Computed values

- one tungsten atom incorporated on the silicon sublattice of Ti$_{5}$Si$_{3}$ at 2.6 Å below the Si/Ti-terminated (0001) face: rev-vdW-DF2 (remark: this method missed its lab check on pure metals; reference state: run without spin, though it may be magnetic) ΔE$_{seg}$ (this site minus the equivalent site at 5.1 Å depth) -0.35 eV